[GGA-PBEsol] Al4InN4Sb (No. 82): electron effective mass m* = 0.17 m₀
[HSE] Sc4Sb2PS (P2/m): average DOS within approximately ±0.4 eV of the Fermi level = 0.274 states/eV per atom
[r²SCAN] OsSbTa, slab cut parallel to the (110) plane, about 13 Å thick (on the ordered crystal's own axes): calculated band gap = 0.00 eV
[MS-PBEl] AgCu4Ti (No. 216), substitutional Au on the Cu site, 1 in 16 (remark: doubtful: it includes the strain energy of another functional's geometry): substitution energy E_sub = -0.10 eV
[PET-OMAD-S (machine-learned potential)] GeS4SeSn4 (No. 8), neutral Ge self-interstitial, 30-atom cell, from the pure elements: defect formation enthalpy ΔHf = 1.52 eV
[r²SCAN] Cr3Si-type Nb3Si, substitutional Sn on the Si site, 1 in 8: a-axis lattice constant = 5.127 Å, average of the 12 shortest interatomic distances from the doping site = 2.948 Å, change in cell volume per atom = 1.664 %
[r²SCAN+D3(BJ)] Ag3Y4Zn (No. 123), (110)-oriented surface, 7.5 Å film (remark: doubtful: it includes the strain energy of another functional's geometry): surface energy per unit area = 1.32 J m⁻²
[vdW-DF3-opt2] Hf2SnS5Se, sheet: ionization potential (IP) = 6.48 eV
[HSE] AgRuScZr (No. 99), neutral Zr monovacancy, 32-atom cell, from the pure elements (remark: doubtful: it includes the strain energy of another functional's geometry): defect formation enthalpy ΔHf = 1.80 eV
[r²SCAN+rVV10] CuO (No. 131), substitutional Mn on the Cu site, 1 in 16 (remark: doubtful: the cells may be in different spin or electronic states, so their differences needn't come from the stated change): average DOS within approximately ±0.4 eV of the Fermi level = 0.220 states/eV per atom
[PET-OMat-S+D3(BJ) (machine-learned potential)] In3Mg2S8Ti (No. 166), neutral S monovacancy (next to 3 In and 1 Mg), 28-atom cell, from the pure elements: defect formation enthalpy ΔHf = 2.72 eV
[HSE] BaPd5 (No. 191), substitutional Au on the Pd site (8-fold site), 1 in 30: average DOS within approximately ±0.4 eV of the Fermi level = 0.608 states/eV per atom